Simulation summary

formula & space group & case & theory & ionised-donor formation energy ΔEf at the CB minimum [eV] \\
\hline
FeAsTe & No. 14 & Co replacing Fe (Co_{Fe}) & derived from HSE06, and from the study of a defect (r2SCAN, against HSE06's band edges) & 0.95 \\
Ta2W2O11 & R-3m & Mo on Ta's site & derived from HSE06, and from the study of a defect (r2SCAN+rVV10, against HSE06's band edges) & 1.74 \\